Computed values

When a vacancy on the silicon sublattice in tetragonal moly disilicide is calculated with DFT-r2SCAN (remark: not checked against measurements), the V_rel is -3.2 Å^3, the dE_f/dε for biaxial strain in the (001) plane, tension positive is 257 meV/% and the ∂E_form/∂ε for [100] uniaxial loading with free lateral relaxation, tensile strain positive is 98 meV/%.
When the surface reaction CH3NCH2(ads) + O(ads) → CH3NCH(ads) + OH(ads) on Mo(110) is calculated with harmonic transition-state theory on optB88-vdW//rev-vdW-DF2 (remark: the same calculation in rev-vdW-DF2 missed its lab check on barriers; a lower path, on which other bonds change too, may exist), the log10(kf/s⁻¹) at 200 °C, per site at unit coverages is -2.9, the log10(kf/s⁻¹) at 300 °C, per site at unit coverages is -0.1, the log10(kf/s⁻¹) at 400 °C, per site at unit coverages is 1.8 and the log10 of the reverse rate constant in s⁻¹ at 300 °C, per site at unit coverages is 4.0.
We ran scalar-relativistic MP2 on the nitrogen–ruthenium neutral-atom pair in isolation (lowest state found, impact parameter b = 0, vs. Ecm) (remark: not checked against measurements) and found that its r_min at 1000 eV is 0.4236 angstrom and its r_min at 3000 eV is 0.2755 angstrom.
We ran optB88-vdW//rev-vdW-DF2 on SiCl3N(CH3)2(ads) → N(CH3)2(ads) + SiCl3(ads) on Si-terminated t-WSi2(112) (remark: the same calculation in rev-vdW-DF2 missed its lab check; only an estimate, as no saddle converged) and found that its ETS − EIS, with the adsorbed reactant as initial state is 1.25 eV and its energy of the activated complex relative to the reactant in the gas phase is 0.20 eV.
When N on O's site in amorphous In-Zn oxide (In:Zn = 1:5) (mean over sites, Fermi level at the conduction band minimum, against ½N2 and ½O2) is calculated with DFT-r2SCAN (remark: a learned potential made the glass; not checked against measurements, and a related check on crystals missed), the formation energy at charge +1 is 5.08 eV and the formation energy at charge -1 is 4.26 eV.
We ran r²SCAN + harmonic transition-state theory on oxygen interstitial migration in hexagonal titanium diboride (P6/mmm, No. 191) (along [001], the slowest diffusion direction) (remark: not checked against measurements; most of the impurity would be trapped at vacancies, so a measured diffusivity would be lower) and found that its log10 diffusivity (m²/s, T = 100 °C) is -19.7, its log10 diffusivity (m²/s, T = 400 °C) is -13.4, its log10 diffusivity (m²/s, T = 800 °C) is -10.5, its apparent activation energy of the diffusion coefficient at 400 °C is 1.04 eV and its log₁₀[D₀/(m² s⁻¹)] at 400 °C is -5.6.
When the reaction SiH4(g) → SiH3* + H* (dissociative adsorption; SiH3 goes to the N atom and H to the Ga atom) at two bonded surface atoms (bare Ga and bare N) on clean GaN (10-10) (1.32 nm² slab cell) is calculated with rev-vdW-DF2//r²SCAN+rVV10 (remark: r2SCAN+rVV10 missed its lab check on barriers), the activation barrier relative to the adsorbed state is 0.24 eV, the transition-state energy relative to the separated reactants is -0.16 eV, the activation energy for the back reaction is 2.12 eV and the overall energy barrier (largest rise from any state to a later one) is 0.24 eV.
When a surface Al atom (bonded to 4 O, and to O of the adsorbate; 1.6 Å below the adsorbate-free surface's top heavy atom) beside intact adsorbed Hf(OMe)4 on Al2O3 (amorphous, 7.2 surface OH per nm²) (adsorption density 0.90 nm⁻²) is calculated with r²SCAN ΔSCF on r²SCAN+rVV10 geometries (remark: its lab check passed, but had no case like this; one small patch, and a learned potential made the glass; the surface is metastable, as it has a lower form; partly dissociated, with a bond stretched by over 18%; its calibration, in a metal, may not carry over; a bond of the surface opens), the aluminum 2p3/2 ionisation energy referred to the adsorbate-free surface's vacuum level after calibration against a single measured line is 79.60 eV.
When the etch step *NbOF + *F → NbOF2(g) (the Nb is an adatom, and takes F from the terrace) on Nb(110) with 0.8×10¹⁴ cm⁻² F adsorbed on the terrace (lateral cell area of 1.23 nm²) is calculated with RPBE//r²SCAN+rVV10 (remark: not checked against measurements), the energy of reaction to the adsorbed products, desorption energy not included is 0.52 eV.
We ran ωB97M-V//ωB97X-D3(BJ) on ion-pair production in the gas phase (e + WOI2 → WOI⁺ + I⁻ + e) (remark: not checked against measurements) and found that its thermochemical reaction threshold ΔE(0 K) is 8.59 eV.
We ran DFT-HSE06 on phosphorus incorporated on the gallium sublattice in CuAu-ordered Ga0.5Al0.5As (P-4m2, No. 115) (chemically ordered alloy, elemental reservoirs (Δμi = 0 for all species)) (remark: not checked against measurements) and found that its formation energy with the Fermi level at midgap is 2.75 eV, its lowest-formation-energy charge state at midgap is 1 e, its formation energy E_f of the defect with charge +2 for a Fermi level at the top of the valence band is 1.05 eV, its formation energy E_f of the defect with charge +1 for a Fermi level at the top of the valence band is 1.83 eV, its formation energy E_f of the defect with charge 0 for a Fermi level at the top of the valence band is 2.89 eV and its formation energy E_f of the defect with charge -1 for a Fermi level at the top of the valence band is 4.61 eV.
We ran r²SCAN with half a core hole on an O atom (neighbours Ga at 1.95 Å (which has 5 O), In at 2.06 Å (5 O), In at 2.10 Å (6 O)) in amorphous multicomponent oxide with In, Ga and Zn cations in a mole ratio of 3:1:2 (defect-free, melt-quenched sample 1, broadened by 1 eV, energy scale aligned to the experimental peak of ZnO) (remark: not checked against measurements; a learned potential made the glass) and found that its σ_peak (O K-edge absorption, 1st of 3 peaks) is 1.07 Mb, its oxygen K-edge photoabsorption cross section at peak 2 of 3 is 0.87 Mb and its O K-edge XAS peak height (absolute cross section, 3rd of 3 peaks) is 0.42 Mb.